Simulation summary

compound	symmetry	case	functional	remark	result
SmRh2	Fd-3m	-	PBEsol+SOC	-	density of states within about 0.4 eV of the Fermi energy 2.814 states/eV per atom; max. atomic spin moment ms 5.298 Bohr magnetons; largest absolute orbital contribution to an atom's magnetic moment 2.075 Bohr magnetons
Pt₂B	Fddd	-	HSE06	-	density of states within about 0.4 eV of the Fermi energy 0.232 states/eV per atom
YCu₆Ga₆	C2/m	neutral copper vacancy defect (site 2 of 2), 26-atom cell	HSE06	-	density of states within about 0.4 eV of the Fermi energy 0.227 states/eV per atom
CoNi3Cu3	R3m	-	r²SCAN	-	density of states within about 0.4 eV of the Fermi energy 0.796 states/eV per atom; spin polarization around the Fermi energy -63.51 %; max. atomic spin moment ms 1.946 Bohr magnetons
MnNi5P	P4/mmm	-	r²SCAN	-	density of states within about 0.4 eV of the Fermi energy 0.627 states/eV per atom; spin polarization around the Fermi energy 5.94 %; max. atomic spin moment ms 3.778 Bohr magnetons
NbW2MoS8	Imm2	Bi substituting for W, 1 in 4	rVV10	-	density of states within about 0.4 eV of the Fermi energy 0.435 states/eV per atom
Pt7Ag5	Pmm2	neutral Pt-on-Ag antisite (next to 5 Ag and 7 Pt), 36-atom cell	OFR2	-	density of states within about 0.4 eV of the Fermi energy 0.815 states/eV per atom
A15 Mo3Ge	Pm-3n	Al substituting for Mo, 1 in 24	GGA-PBEsol	-	density of states within about 0.4 eV of the Fermi energy 0.503 states/eV per atom
Sc₄Ge₂O	I4/mmm	germanium-site silicon, 1 in 10	HSE12s	doubtful: the cells may differ in a second way, such as a distortion that only some of them made, so their differences needn't come from the stated change	density of states within about 0.4 eV of the Fermi energy 0.630 states/eV per atom
Mg₅AgZn₂	Fmmm	zinc-site copper, 1 in 8	HSE06	-	density of states within about 0.4 eV of the Fermi energy 0.267 states/eV per atom
Pt₂CuAl	P4/mmm	aluminum-site iron, 1 in 8	r²SCAN	-	density of states within about 0.4 eV of the Fermi energy 0.257 states/eV per atom; spin polarization around the Fermi energy -16.83 %; net spin magnetization integrated over the cell 4.405 Bohr magnetons; max. atomic spin moment ms 3.557 Bohr magnetons
Sn₂PN₃	P2₁	-	GGA-PBEsol	-	density of states within about 0.4 eV of the Fermi energy 0.196 states/eV per atom